First-principles data

the aqueous cleavage of the Si-O bond of Si(OH)2-O in the ring Si(OH)2O(Si(OH)2O)3 (a cluster model of SiO2) by HF with H3O⁺ (microsolvated by 3 additional H2O, c(preassociated etchant) = 1 mol/L, associative path) was studied in ωB97M-V/SMD//B3LYP-D4 (remark: this method missed its lab check), where its reactant complex (RC) electronic energy relative to infinitely separated reactants equals -70.0 kJ mol⁻¹, its electronic energy ΔE of transition state 1 (hydrogen transfer and Si–F bond formation) referenced to the free reactants equals -34.1 kJ mol⁻¹, its electronic energy of the first intermediate (adduct) relative to the separated reactants equals -65.9 kJ mol⁻¹, its second-step (H transfer) transition-state electronic energy relative to the reactants at infinite separation equals -43.6 kJ mol⁻¹, its electronic energy of the second reaction intermediate (adduct) measured from the reactants at infinite separation equals -52.7 kJ mol⁻¹ and its E_elec(TS3, H transfer) − ΣE_elec(isolated reactants) equals -34.5 kJ mol⁻¹.
Within r²SCAN+SOC + Boltzmann transport with a constant mean free path, AgPPd5 (space group P4/mmm, #123) (structure optimized with r2SCAN) (remark: not checked against measurements) is found to have an orbital MR (B ⊥ I, Bλ = 100 T nm, three-axis average) of 1.3 %, an orbital MR (B ⊥ I, Bλ = 1000 T nm, three-axis average) of 54 %, a longitudinal orbital MR (three-axis average, field × mean free path = 100 T nm) of 0.34 % and a longitudinal orbital MR (three-axis average, field × mean free path = 1000 T nm) of 8.5 %.